Simulation summary

According to r2SCAN+SOC, Rb2CuAuCl2Br4 (#139) (remark: doubtful: it includes the strain energy of another functional's geometry) has a formation energy of -1.2 eV/atom.

According to MACE-MPA-0 (machine-learned potential), Fe2Pd6Au (#69) has a formation energy of -0.1 eV/atom.

According to SOGGA, ZrPbO4 (I41/a) (remark: doubtful: it includes the strain energy of another functional's geometry) has a formation energy of -2.2 eV/atom.

According to SCAN+rVV10, NbWCl8 (C2) has a formation energy of -1.3 eV/atom.